Calculated properties

Within r2SCAN+rVV10, a Cl atom (in ClMoO2; bonded to Mo) of reacted MoO2Cl2 (split into ClMoO2 (on W) and Cl (on W)) on W(110)-(2×1) with 0.5 ML of O in threefold hollow sites (coverage = 0.88/nm2) (remark: other products may be lower) is found to have a bond length Cl-Mo of 2.26 Å and a height above the adsorbate-free surface's top heavy atom of 2.9 Å.
A Cl atom (bonded to Mo) of intact adsorbed MoO2Cl2 on hydroxyl-covered monoclinic HfO$_2$(001) with a bridging OH density of 7.6 × 10¹⁴ cm⁻² (coverage = 0.95/nm2) was studied in r2SCAN+rVV10, where its bond length Cl-Mo equals 2.28 Å and its height above the adsorbate-free surface's top heavy atom equals 3.2 Å.